Calculated properties

| Crystal | System | Theory | Remark | Transition level below conduction band (0/-2) [eV] | Transition level above valence band (0/-2) [eV] |
|---|---|---|---|---|---|
| O interstitial defect in amorphous InGaZnO4 | site where the defect of charge 0 relaxes into a peroxide species, one O with Ga and In neighbors at 1.84 and 2.18 Å, its partner with Zn neighbors at 1.98 and 2.02 Å | HISS | a learned potential made the glass; not checked against measurements, and a related check on crystals missed; one site in one model | 1.34 | 2.21 |